First-principles data

Within r2SCAN, a Co substitutional on Bi (Co_Bi) in zircon-type BiVO4 (12.5% Co doping) is found to have a total spin magnetic moment of the cell of 4 μB and a max. atomic spin moment m_s of 3.008 μB. The (100) surface of MgZr3N4 in I4/mmm (4.5 Å film) was studied in r2SCAN, where its mean NN distance equals 2.171 Å, its vertical distance between the film's topmost and bottommost nuclei equals 2.428 Å and its minimum atomic pair distance r_min equals 2.088 Å.